First-principles data

r²SCAN gives tetragonal NbTaS<sub>4</sub> (No. 109) a density ρ of 5.483 g/cm³, a mean NN distance of 2.415 Å, an a of 8.512 Å, a unit cell dimension c of 6.723 Å, a mean Nb–neighbor distance (6 nearest neighbors) of 2.457 Å and a mean Ta–neighbor distance (6 nearest neighbors) of 2.447 Å.
PBEsol gives orthorhombic In<sub>2</sub>Ti<sub>8</sub>N<sub>4</sub>SeS (No. 44) a formation energy from the elements of -1.43 eV atom⁻¹.
HSE06 predicts that InGa3P2Sb2 (C2) has a theoretical band gap of 1.23 eV.
MS1 predicts that an orthorhombic InSc<sub>2</sub>N(001) slab (No. 63) (9.0 Å film) has a WF of 3.30 eV.
PET-OMat-S (machine-learned potential) predicts that monoclinic Ga<sub>4</sub>InP<sub>2</sub>N<sub>2</sub>Sb (No. 8) has an incompressibility of 80 GPa.
PBEsol+DMFT gives orthorhombic Ti<sub>2</sub>HfO (No. 65) a largest persistent d-electron local moment in the paramagnet of 0.092 μ_B, a largest unscreened (instantaneous) d-shell local moment of 1.589 μ_B and a quasiparticle mass enhancement factor m*/m<sub>b</sub> of 1.138.
HSE06 predicts that monoclinic CdMgSn<sub>2</sub>Pb<sub>2</sub>Se<sub>6</sub> (No. 5) has a formation energy from the elements of -0.64 eV atom⁻¹.
PBEsol+DMFT predicts that orthorhombic Ga<sub>6</sub>NiFe (No. 31) has a largest persistent d-electron local moment in the paramagnet of 0.167 μ_B, a largest unscreened (instantaneous) d-shell local moment of 1.646 μ_B and a quasiparticle mass enhancement factor m*/m<sub>b</sub> of 1.174.